GaAs, Ti_i, charge +1, spin 3/2, about Td symmetry, nucleus: As with 4 Ga at 2.45 to 2.46 Å, 6.34 Å from the atom with the most spin, mean of 24 alike; HSE06 (remark: the isotropic part lacks core polarization; in a test radical the isotropic part was over 25% off the all-electron value); principal HFCC A(⁷⁵As), smallest in magnitude 2.11 MHz; ⁷⁵As principal hyperfine coupling constant of intermediate magnitude 2.25 MHz; ⁷⁵As A-tensor principal value A3 (ordered by increasing magnitude) 2.88 MHz